First-principles data

compound	space group	functional	result
LaPd8Al4	I4/mmm	r2SCAN meta-GGA	formation energy -0.8 eV per atom
Tl2PtF5	Immm	r2SCAN meta-GGA	nearest neighbours (Pt–F) 1.98 Å; nearest neighbours (Tl–F) 2.74 Å
Ba2In4GaGe3	P-4m2	r2SCAN meta-GGA	quadrupole coupling size (Ga) 26.6 MHz; highest NQR line (Ga) 13.3 MHz
PbRuF5	C2/c	r2SCAN meta-GGA	volume 17 Å³ per atom